When Y7Ta3O18 [P-1] is calculated with r2SCANh, of the electrons alone, at long wavelengths, the birefringence is 0.030 and the refractive index is 2.052.

When La2B8O15 [P2/c] is calculated with r2SCAN, of the electrons alone, at long wavelengths, the birefringence is 0.008 and the refractive index is 1.845.

When cadmium titanium oxide (CdTiO3) [Pnma] is calculated with r2SCANh, of the electrons alone, at long wavelengths, the birefringence is 0.017 and the refractive index is 2.419.

When tellurium dioxide (TeO2) [I41md] is calculated with HSE06, of the electrons alone, at long wavelengths, the birefringence is 0.340 and the refractive index is 1.970. Experiment gives TeO2 (phase not stated) a refractive index of 2.35 (visible). Experiment gives TeO2 (tellurite, Pbca) a size of the birefringence of 0.35 (single crystal, at 671 nm).

We ran B3LYP, of the electrons alone, at long wavelengths on NaScTi15O32 [Pmm2] and found that its birefringence is 0.730 and its refractive index is 1.931.

We ran r2SCAN, of the electrons alone, at long wavelengths on CaSi(BO3)2 [R-3] and found that its birefringence is 0.088 and its refractive index is 1.723.

We ran r2SCANh, of the electrons alone, at long wavelengths on Ba2GeO4 [Pnma] and found that its birefringence is 0.053 and its refractive index is 1.833. Experimentally, it has a refractive index of 1.87 (orthorhombic, at 589 nm, greatest principal value).

When TiSnF6 [Cc] is calculated with r2SCAN, of the electrons alone, at long wavelengths, the birefringence is 0.079 and the refractive index is 1.704.

We ran HSE06, of the electrons alone, at long wavelengths on Sb3O3(BO3) [P63/m] and found that its birefringence is 0.221 and its refractive index is 1.708.

We ran r2SCAN, of the electrons alone, at long wavelengths on Sc6Si10O29 [C2] and found that its birefringence is 0.070 and its refractive index is 1.768.

When α-tungsten(VI) oxide [P4/ncc] is calculated with r2SCAN+U, of the electrons alone, at long wavelengths, the birefringence is 0.409 and the refractive index is 2.366. In the lab, WO3 (P21/c) shows a size of the birefringence of 0.42 (single crystal, 298 K, maximum birefringence, modified Chaulnes method) and a refractive index of 2.3.

When GeSiO4 [I-4] is calculated with r2SCAN, of the electrons alone, at long wavelengths, the birefringence is 0.009 and the refractive index is 1.541.

When KHI2 [I4/mcm] is calculated with r2SCANh, of the electrons alone, at long wavelengths, the birefringence is 0.262 and the refractive index is 1.811.

When thallium bismuth telluride (TlBiTe2) [R-3m] is calculated with r2SCAN, of the electrons alone, at long wavelengths, the birefringence is 0.274 and the refractive index is 4.822.

When Ba2Zn5O7 [Cmc21] is calculated with r2SCAN, of the electrons alone, at long wavelengths, the birefringence is 0.072 and the refractive index is 2.054.

When BiAsO3 [P21/c] is calculated with r2SCAN, of the electrons alone, at long wavelengths, the birefringence is 0.098 and the refractive index is 2.248.

We ran HSE06, of the electrons alone, at long wavelengths on Rb3As4OBr2Cl4F7 [P1] and found that its birefringence is 0.259 and its refractive index is 1.539.

We ran r2SCAN0, of the electrons alone, at long wavelengths on K2Hf3O6(O2) [P21/m] and found that its birefringence is 0.103 and its refractive index is 1.748.

When lutetium tungstate (Lu2W3O12) [R-3c] is calculated with r2SCAN, of the electrons alone, at long wavelengths, the birefringence is 0.028 and the refractive index is 1.633.

When Ruddlesden-Popper Sr2MnO4 is calculated with PBEsol+U, on the structure from r2SCAN+U, of the electrons alone, at long wavelengths, the birefringence is 0.276 and the refractive index is 2.513.

We ran r2SCAN, of the electrons alone, at long wavelengths on gallium vanadate (GaVO4) [P21/c] and found that its birefringence is 0.020 and its refractive index is 1.808.

We ran HSE06, of the electrons alone, at long wavelengths on Zr2TiO6 [P42/mnm] and found that its birefringence is 0.134 and its refractive index is 2.198.

We ran PBE0, of the electrons alone, at long wavelengths on titanite (calcium titanium silicate) [C2/c] and found that its birefringence is 0.182 and its refractive index is 1.944. When it is measured, the refractive index is 1.9 (sphene (titanite), at 589 nm, least principal value). When CaTiSiO5 (titanite, P21/c) is measured, the size of the birefringence is 0.12 (single crystal, natural gem).

When La2HfTiO7 [Ima2] is calculated with r2SCAN, of the electrons alone, at long wavelengths, the birefringence is 0.011 and the refractive index is 2.175.